Calculated properties

Q: What does SevenNet-l3i5 (machine-learned potential) give for Li5GaO4 in P2/m?
A: The softest optical mode frequency at q = 0 (negative if unstable) is 113.7 cm⁻¹.

Task: estimate the LDA result for IrPbRbH$_6$ in P3m1.
Answer: E$_f$ -0.34 eV atom⁻¹

Task: estimate the HSE result for KPH$_2$ in Imm2.
Answer: ρ 1.440 g/cm^3, mean NN distance 1.793 Å, a 4.365 Å, length of lattice vector b 5.399 Å, c 7.054 Å and avg. NN distance at the K site (12 neighbors) 3.245 Å

Q: What does HSE give for AuRbC$_2$ in P4$_2$/mmc?
A: The ω$_{max}$(Γ) of the simulation cell is 2079 cm⁻¹.

Q: What does GGA-PBEsol give for CdCsClBr$_2$ in P2$_1$/m?
A: The V/N is 33.6 Å3/atom.

Task: estimate the HISS result for Ba$_2$KO$_6$At in R$\bar{3}$.
Answer: softest optical mode frequency at q = 0 (negative if unstable) 44.42 cm⁻¹

Q: What does TASK give for ordered HgSe$_{0.25}$Te$_{0.75}$ in P$\bar{4}$m2?
A: The computed energy gap is 0.00 eV.

Q: What does r²SCAN give for AuPd$_3$ in I4/mmm (P = 2 GPa)?
A: The softest optical mode frequency at q = 0 (negative if unstable) is 123.6 cm⁻¹.

Task: estimate the HSE result for GaBiSO$_6$ in P312.
Answer: computed smallest valence-to-conduction band gap at the same k-point 3.747 eV

Q: What does r²SCAN give for Li2HfIn3 in P4/mmm?
A: The V/N is 19.5 Å3/atom.

Task: estimate the GGA-PBEsol result for Ag$_3$Na$_3$Sb$_2$ in R$\bar{3}$m (remark: doubtful: the gap is so narrow that the bands may be crossed or inverted).
Answer: computed energy gap 0.14 eV

Q: What does GGA-PBEsol give for Cu2CdCl4 in P-42m?
A: The θ$_D$ from the mean sound velocity is 162.9 K.

Task: estimate the LDA result for Zn$_3$Pt$_2$Rh in P4/mmm (remark: doubtful: it includes the strain energy of another functional's geometry).
Answer: E$_f$ -0.50 eV atom⁻¹

Q: What does r²SCAN give for TiMg$_2$O$_4$ in C2/m?
A: The V/N is 11.6 Å3/atom.

Task: estimate the r²SCAN result for PtFe$_2$ in Cmmm (at the lattice parameters of Fe$_2$Co).
Answer: magnetization M 2.05 Bohr magnetons per atom

Task: estimate the MS-B86bl result for Al$_6$IrSi$_2$ in P$\bar{6}$2m.
Answer: average DOS within approximately ±0.2 eV of the Fermi level 0.197 states/eV per atom

Q: What does PET-OMAD-S+D3(BJ) (machine-learned potential) give for Mg3AsClI2 in #6?
A: The V/N is 30.1 Å3/atom.

Task: estimate the GGA-PBEsol result for ordered Zr$_3$In$_{0.5}$Al$_{0.5}$ in Pm$\bar{3}$ (remark: without LO-TO splitting).
Answer: highest Γ-point phonon frequency 239 cm⁻¹

Task: estimate the optB86b-vdW result for W4S5Se3 in P3m1 (at 1.5 GPa).
Answer: V/N 18.4 Å3/atom

Task: estimate the r²SCAN result for ZnPd$_3$ in Pm$\bar{3}$m.
Answer: average DOS within approximately ±0.2 eV of the Fermi level 0.987 states/eV per atom and average Fermi velocity 3.717 10⁵ m/s

Task: estimate the rVV10 result for InGeS$_3$ in C2/m.
Answer: V/N 23.5 Å3/atom

Task: estimate the HSE result for SnPt$_2$Rh in P4/mmm.
Answer: computed energy gap 0.00 eV

Task: estimate the r²SCAN result for Zr6InGa in Pm-3.
Answer: electron-phonon coupling strength λ 0.634 and electron mean free path λ (300 K) 2.842 nm

Q: What does PET-MAD-S 1.6 (machine-learned potential) give for Pd$_2$NbZr$_7$ in Amm2?
A: The bulk modulus K is 93 GPa.